Q: What does DFT-r2SCAN give for the (101) surface plane of Al1 Au2 Sr1 [Pnma] (outermost layer Au, subsurface Sr and Au)?
A: The half the trace of the surface stress tensor (tensile positive) is -0.2 N/m.

Q: What does DFT-r2SCAN give for the (0001) surface plane of ilmenite silver antimonate [R-3] (outermost layer Ag, subsurface 3 O)?
A: The half the trace of the surface stress tensor (tensile positive) is -1.5 N/m.

Task: estimate the DFT-r2SCAN result for the (100) surface plane of Cu1 Sb1 Se1 [Pnma] (outermost layer CuSe, subsurface Sb).
Answer: half the trace of the surface stress tensor (tensile positive) -0.1 N/m

Task: estimate the DFT-r2SCAN result for the (201) surface of Sc4P3S [Cmmm] (ending in Sc4P3S over Sc4P3S).
Answer: half the trace of the surface stress tensor (tensile positive) 1.8 N/m